## NaMnP (P4/nmm)
r2SCAN results
average QTAIM charge of Na: 0.82 e
average QTAIM charge of Mn: 0.80 e
average QTAIM charge of P: -1.62 e